Simulation summary

formula; space group; functional; remark; formation energy per atom [eV per atom]; measured
Li₂Ga₂Se₃Te; #5; DFT (PBEsol); -; -0.80; -
CsAuF₄; #71; DFT (PBEsol); -; -1.78; -
AgPO3; C2/m; DFT-LDA; -; -1.62; -
BaAg₂SnO₄; #23; OFR2; -; -1.36; -
Zr₂Nb₂AlGa; #63; HSE06 hybrid DFT; -; -0.44; -
3C-SiC; F-43m; RPA@r2SCAN; -; -0.35; formation enthalpy = -64 kJ/mol, or -0.332 eV/atom (3C)
BaCaPdO₄; #10; MACE-MPA-0 (machine-learned potential); -; -1.93; -
Tl₃InH₄S₄; #1; DFT-LDA; doubtful: it includes the strain energy of another functional's geometry; -0.18; -